| Crystal | System | Method | Remark | Result |
|---|---|---|---|---|
| OH-terminated a-MoO3 (4.1 OH/nm²) as a model for molybdenum native oxide | MoCl5 adsorbed on a full inhibitor layer of (dimethylamino)trimethylsilane (bound by SiMe3(NMe2) + H* → SiC3H9* + C2H7N; 2.7 per nm²), 10 Pa gas pressure, 1.46 nm² cell | transition-state theory on optB88-vdW//r2SCAN+rVV10 | not checked against measurements; a surface atom is drawn up, over an unknown barrier; one patch of a glass that a learned potential made; with estimated vibrations | log10 θ_eq of the intact molecule at 400 °C, neglecting reactions -7.9 |
| amorphous HfO2 with 6.7 OH per 100 Å² of surface | reaction HfCl4 → HfCl3* + Cl* at a full inhibitor layer of imidazole (bound by imidazole + OH* → C3H3N2* + H2O; 3.3 per nm²), 10 Pa gas pressure, 1.19 nm² cell | transition-state theory on r2SCAN+rVV10 | not checked against measurements; from a constrained structure, not a true saddle; one patch of a glass that a learned potential made; the product can fall back, so it assumes a further step that takes 1 s; with estimated vibrations | log10 of the net rate per site in s⁻¹ at 150 °C, ignoring competing reactions -3.8; log10 of the net rate per site in s⁻¹ at 250 °C, ignoring competing reactions -2.8; log10 of the net rate per site in s⁻¹ at 350 °C, ignoring competing reactions -2.2 |
| amorphous SiO2 with 4.1 OH per 100 Å² of surface | reaction O-H* + Ru(tmm)(CO)3 → O-Ru(CO)3(tmm·H)* (Ru(tmm)(CO)3 = tricarbonyl(trimethylenemethane)ruthenium) at a full inhibitor layer of (dimethylamino)dimethyl(3,3,3-trifluoropropyl)silane (bound by SiMe2(C2H4CF3)(NMe2) + H* → SiC5H10F3* + C2H7N; 2.1 per nm²), 1.45 nm² of surface per supercell | r2SCAN+rVV10 | not checked against measurements; one patch of a glass that a learned potential made; the slab has a lower form | ΔE_r for forming the adsorbed products from the non-interacting reactants 0.04 eV |
| bare Cu(100) slab | MoCl5 adsorbed on a full inhibitor layer of (dimethylamino)trimethylsilane (bound by SiMe3(NMe2) → SiC5H14N* + ½ H2; 2.0 per nm²), 1.01 nm² of surface per supercell | transition-state theory on r2SCAN+rVV10 | not checked against measurements; the adsorbed precursor is ionized, so this holds only at about one per cell; with estimated vibrations | Arrhenius activation energy of molecular desorption at 400 °C 1.96 eV; log10(ν_des / s⁻¹) for desorption of the intact molecule at 400 °C 16.8; log10(k_des/s⁻¹) for molecular desorption at 250 °C -2.1; log10(k_des/s⁻¹) for molecular desorption at 400 °C 2.2; log10(k_des/s⁻¹) for molecular desorption at 550 °C 4.8 |
| TiN(111), with a full layer of NH in the places of the next N versus amorphous SiO2 with 4.1 OH per nm² | initial uptake of tetrakis(ethylmethylamido)hafnium with no inhibitor, P_prec = 10 Pa | transition-state theory on rev-vdW-DF2//r2SCAN+rVV10 (no better than guessing on published processes) | this method missed its lab check on sticking probabilities; first steps on ideal surfaces, not a film's selectivity; one patch of a glass that a learned potential made; the slab has a lower form; this approach missed its lab check on selectivity; uptake on NH-covered TiN is rough; uptake on SiO2 may be too high | log10 uptake-rate selectivity of NH-covered TiN over SiO2 at 150 °C -16.4; log10 uptake-rate selectivity of NH-covered TiN over SiO2 at 250 °C -15.4; log10 uptake-rate selectivity of NH-covered TiN over SiO2 at 350 °C -14.7 |
| bare (100) face of TiN | reaction [C4H10N]* + Mo(CO)6 → [C4H10N]Mo(CO)5* + CO at a full inhibitor layer of butylamine (bound by BuNH2 → C4H10N* + ½ H2; 5.6 per nm²), 10 Pa gas pressure, 1.78 nm² cell | transition-state theory on r2SCAN+rVV10 | not checked against measurements; from a constrained structure, not a true saddle; with estimated vibrations | log10 of the probability of reaction per gas-surface collision at 250 °C -38.3 |
| bare Mo(110) slab | reaction MoF6 → MoF4* + F* + F* at a full inhibitor layer of pyridine (bound by pyridine → C5H4N* + ½ H2; 4.6 per nm²), less one molecule per cell,, 1.54 nm² of surface per supercell | rev-vdW-DF2//r2SCAN+rVV10 | not checked against measurements; an unconfirmed saddle; the inhibitors move aside, over an unknown barrier | transition-state energy referenced to the reactants at infinite separation -2.29 eV |
| bare W(110) slab | H2 adsorbed on a full inhibitor layer of benzenethiol (bound by PhSH → C6H5S* + ½ H2; 2.0 per nm²), 1.48 nm² of surface per supercell | r2SCAN+rVV10 | - | minimum distance between hydrogen atoms of the molecule and surface hydrogen atoms 2.34 Å; Bader charge of the adsorbate -0.01 e |
| clean c-TaN(100), distorted | reaction butanal → C4H7O* + H* (by C-H scission, with the H going to the surface's N), 10 Pa gas pressure, 1.54 nm² cell | transition-state theory on rev-vdW-DF2//r2SCAN+rVV10 | this method missed its lab check on sticking probabilities; a bond of the adsorbed molecule is much longer than in the gas; its electronic state is in doubt; the ideal slab's distortion is peculiar to this cell | log10 of the rate constant from the adsorbed state in s⁻¹ at 250 °C 2.0 |
| clean CoSi2(111) surface with Si-Co-Si trilayer termination | MoCl5 adsorbed, 10 Pa gas pressure, 1.10 nm² cell | transition-state theory on optB88-vdW//r2SCAN+rVV10 | not checked against measurements; a lower, reacted state exists | log10 θ_eq of the intact molecule at 250 °C, neglecting reactions 0.0 |
| bare Co(0001) | reaction [C4H9O3P]H* + Hf(NMe2)4 → [C4H9O3P]Hf(NMe2)3* + HNMe2 (Hf(NMe2)4 = tetrakis(dimethylamido)hafnium) at a full inhibitor layer of butylphosphonic acid (bound by BuPO3H2 → PC4H10O3* + ½ H2; 5.4 per nm²), 1.47 nm² cell, gas at 10 Pa | transition-state theory on rev-vdW-DF2//r2SCAN+rVV10 | not checked against measurements; a structure isn't fully relaxed; from a constrained structure, not a true saddle; the final products' energy is unknown; with estimated vibrations | log10 of the net rate per site in s⁻¹ at 150 °C, ignoring competing reactions -58.0; log10 of the net rate per site in s⁻¹ at 250 °C, ignoring competing reactions -47.9; log10 of the net rate per site in s⁻¹ at 350 °C, ignoring competing reactions -41.1 |
| amorphous WO3 with 4.1 OH per nm² (a model of tungsten's native oxide) | reaction C6H11* + H2O → C6H12O + H* at a full inhibitor layer of 3-hexyne (bound by hexyne + H* → C6H11*; 2.7 per nm²), 1.46 nm² cell | r2SCAN+rVV10 | this method missed its lab check on layers' densities and losses; an approximate top, which may be no true saddle; one patch of a glass that a learned potential made | barrier height measured from the adsorbed state 2.30 eV; transition-state energy referenced to the reactants at infinite separation 1.85 eV |